Computed values

Calculations on Cd2P2Se6 (cadmium phosphorus triselenide) (R-3, rhombohedral) with r2SCAN+rVV10 yield an exothermicity of the O2 uptake reaction of 5.74 eV per molecule and a gravimetric O2 uptake in the first step of 12.6 %.
With r2SCAN+rVV10, we obtain for CsCaBi (Pnma, orthorhombic) an atomic volume of 40.9 Å3/atom.
With DFT-r2SCAN, we obtain for NaCa2TiO4 (Cmmm) a max. atomic moment of 0.66 Bohr magnetons, a μ_0M of 0.00 T and an energy advantage of parallel spin alignment over the best alternative arrangement of -41 meV per magnetic atom.
With r2SCAN+rVV10, we obtain for Cs3AuPb4 (P-4m2, tetragonal) a ρ of 6.64 g/cm^3, a decomposition energy ΔE_d (compound minus competing phases) of 32 meV atom⁻¹ and an energy of cohesion of 2.66 eV/atom.